[GGA-PBEsol] CaCuO₂ (space group P4/mmm), Ru incorporated on the Cu sublattice, site fraction 1/8: ΔE_sub = 0.7 eV
[r2SCAN+rVV10] α-TiCr₂, Mn incorporated on the Cr sublattice, site fraction 1/16: ΔE_sub = -0.4 eV
[BEEF-vdW] Zr2TaSiC4 (space group P3m1), (11-20) surface, 6.8 Å film: ionisation energy = 3.7 eV
[r²SCAN] SrRhGa6 (space group P4/mmm), neutral Sr vacancy, 32-atom cell: average displacement of first-nearest-neighbor atoms away from the defect site = -0.041 Å, maximum displacement of a host atom from its unrelaxed position = 0.139 Å
[LDA (VWN)] Zr₂NiSi₂ (space group C2/m): density of states within about 0.4 eV of the Fermi energy = 0.555 states/eV per atom
[HSE] TiFe₃C (space group Pm-3m), Hf incorporated on the Ti sublattice, site fraction 1/8: density of states within about 0.4 eV of the Fermi energy = 0.217 states/eV per atom
[HLE16] Sc₂CrH₆ (space group Fm-3m), (111) face, t_film = 3.7 Å: E_vac − E_CBM = 3.4 eV
[HSE12+SOC] Li₃MgRh₄Zn₄ (space group Cm): calculated band gap = 0.0 eV